Computed values

compound & symmetry & system & functional & remark & DFT-RPBE ΔΔE_ads(H − O) [eV] \\
\hline
Pr$_{3}$Au$_{5}$In & Pmn2$_{1}$, orthorhombic & slab: large & RPBE & +1.42 eV and +1.97 eV on other faces & 1.55 \\